* Ca2Pt4Zn3Al (P-4m2): r²SCAN mean Bader atomic volume of calcium 13.6 Å³, mean Bader atomic volume of platinum 27.0 Å³, mean Bader atomic volume of zinc 13.8 Å³, mean Bader atomic volume of aluminum 7.6 Å³
* kononovite (NaMgSO$_{4}$F): r²SCAN mean Bader atomic volume of sodium 8.4 Å³, mean Bader atomic volume of magnesium 4.6 Å³, mean Bader atomic volume of sulfur 3.4 Å³, mean Bader atomic volume of oxygen 15.3 Å³, mean Bader atomic volume of fluorine 13.8 Å³
* PuO(CO3) (P63/mmc): r2SCAN+U mean Bader atomic volume of plutonium 16.3 Å³, mean Bader atomic volume of carbon 3.3 Å³, mean Bader atomic volume of oxygen 16.4 Å³
* La4Ge3 (I-43d): r²SCAN mean Bader atomic volume of lanthanum 25.0 Å³, mean Bader atomic volume of germanium 35.8 Å³
* C$_{8}$H$_{6}$BrN$_{3}$S (P2$_{1}$/c, no. 14): r2SCAN+rVV10 mean Bader atomic volume of carbon 10.1 Å³, mean Bader atomic volume of hydrogen 5.4 Å³, mean Bader atomic volume of nitrogen 14.5 Å³, mean Bader atomic volume of sulfur 25.4 Å³, mean Bader atomic volume of bromine 35.9 Å³
* Os$_{2}$GdLaP$_{2}$O$_{2}$ (P4mm, no. 99): r²SCAN mean Bader atomic volume of lanthanum 18.9 Å³, mean Bader atomic volume of gadolinium 15.5 Å³, mean Bader atomic volume of osmium 18.5 Å³, mean Bader atomic volume of phosphorus 18.3 Å³, mean Bader atomic volume of oxygen 13.0 Å³
* Cu$_{6}$Al intermetallic (R$\bar{3}$, no. 148): r²SCAN mean Bader atomic volume of copper 12.4 Å³, mean Bader atomic volume of aluminum 8.9 Å³
* Ag4Au3 (Immm): r²SCAN mean Bader atomic volume of silver 16.0 Å³, mean Bader atomic volume of gold 19.2 Å³
* CeK$_{2}$SbSe$_{4}$ (P2/m, no. 10): r2SCAN+rVV10 mean Bader atomic volume of potassium 21.6 Å³, mean Bader atomic volume of cerium 21.4 Å³, mean Bader atomic volume of antimony 22.9 Å³, mean Bader atomic volume of selenium 38.1 Å³
* (NH$_{4}$)$_{2}$Zn(H$_{2}$P$_{2}$O$_{7}$)$_{2}$·2H$_{2}$O (P$\bar{1}$, no. 2): r2SCAN+rVV10 mean Bader atomic volume of nitrogen 15.8 Å³, mean Bader atomic volume of hydrogen 2.0 Å³, mean Bader atomic volume of zinc 8.6 Å³, mean Bader atomic volume of phosphorus 2.9 Å³, mean Bader atomic volume of oxygen 16.6 Å³
* NbNaO$_{3}$ (phase Q): r²SCAN mean Bader atomic volume of sodium 8.1 Å³, mean Bader atomic volume of niobium 9.0 Å³, mean Bader atomic volume of oxygen 14.1 Å³
* Sr$_{2}$N$_{2}$S (C2/c, no. 15): r²SCAN mean Bader atomic volume of strontium 18.3 Å³, mean Bader atomic volume of nitrogen 16.1 Å³, mean Bader atomic volume of sulfur 34.3 Å³
* Au$_{2}$InSnBi intermetallic (C2/m, no. 12): r2SCAN+rVV10 mean Bader atomic volume of gold 25.1 Å³, mean Bader atomic volume of indium 20.9 Å³, mean Bader atomic volume of tin 23.7 Å³, mean Bader atomic volume of bismuth 29.2 Å³
* Li$_{4}$MnCr$_{3}$O$_{8}$ (lithium manganese chromium oxide) (C2/m, no. 12): r2SCAN+U mean Bader atomic volume of lithium 2.9 Å³, mean Bader atomic volume of manganese 7.6 Å³, mean Bader atomic volume of chromium 7.5 Å³, mean Bader atomic volume of oxygen 12.4 Å³
* C$_{20}$H$_{17}$N$_{3}$O$_{3}$ (P1, no. 1): r2SCAN+rVV10 mean Bader atomic volume of carbon 10.4 Å³, mean Bader atomic volume of hydrogen 5.9 Å³, mean Bader atomic volume of oxygen 17.2 Å³, mean Bader atomic volume of nitrogen 10.0 Å³
* KTaS$_{5}$ (potassium tantalum sulfide) (P2$_{1}$/c, no. 14): r²SCAN mean Bader atomic volume of potassium 22.0 Å³, mean Bader atomic volume of tantalum 11.5 Å³, mean Bader atomic volume of sulfur 26.8 Å³
* Y$_{2}$CoSn$_{2}$ intermetallic (C2/m, no. 12): r²SCAN mean Bader atomic volume of yttrium 17.3 Å³, mean Bader atomic volume of cobalt 20.1 Å³, mean Bader atomic volume of tin 31.4 Å³
* ZrVB4 (Pbam): r²SCAN mean Bader atomic volume of zirconium 12.0 Å³, mean Bader atomic volume of vanadium 8.7 Å³, mean Bader atomic volume of boron 8.8 Å³
* CsI$_{4}$ (cesium iodide) (P2$_{1}$/c, no. 14): r2SCAN+rVV10 mean Bader atomic volume of cesium 39.1 Å³, mean Bader atomic volume of iodine 47.1 Å³
* CaRhZn$_{4}$ intermetallic (Pmma, no. 51): r²SCAN mean Bader atomic volume of calcium 14.2 Å³, mean Bader atomic volume of rhodium 20.5 Å³, mean Bader atomic volume of zinc 17.9 Å³
* NaYbSe$_{2}$ (sodium ytterbium selenide) (R$\bar{3}$m, no. 166): r²SCAN mean Bader atomic volume of sodium 9.6 Å³, mean Bader atomic volume of ytterbium 15.3 Å³, mean Bader atomic volume of selenium 37.7 Å³
* LuNbB$_{4}$ (lutetium niobium boride) (P6/mmm, no. 191): r²SCAN mean Bader atomic volume of lutetium 12.2 Å³, mean Bader atomic volume of niobium 11.6 Å³, mean Bader atomic volume of boron 9.0 Å³
* C$_{10}$H$_{14}$B$_{2}$Cl$_{4}$N$_{2}$O$_{4}$Pd (P$\bar{1}$, no. 2): r2SCAN+rVV10 mean Bader atomic volume of chlorine 29.4 Å³
* Ca2Ag5Zn12 (R-3m): r²SCAN mean Bader atomic volume of calcium 14.3 Å³, mean Bader atomic volume of silver 18.7 Å³, mean Bader atomic volume of zinc 16.7 Å³